{"formula": "lanthanum on the silicon site near the Si₄O₅N₂/silicon(001) interface", "case": "1.5 Å from interface 2 in a-Si₄O₅N₂, coordinated by 1 N and 3 O", "xc": "DFT (r2SCAN)", "remark": "one site in one model; the same calculation in HSE06 missed its lab check", "thermodynamic transition level ε(0/-1) relative to the Si valence band maximum [eV]": 0.25}
{"formula": "O vacancy defect near the Si(001)–nitrided SiO₂ interface", "case": "2-coordinated site (all Si) in amorphous SiO₂, 2.7 Å away from interface 1", "xc": "TASK", "remark": "one site in one model; one charge is only metastable; the same calculation in HSE06 missed its lab check", "thermodynamic transition level ε(+2/+1) relative to the Si valence band maximum [eV]": -1.49, "thermodynamic transition level ε(+2/0) relative to the Si valence band maximum [eV]": -1.66, "thermodynamic transition level ε(+1/0) relative to the Si valence band maximum [eV]": -1.83}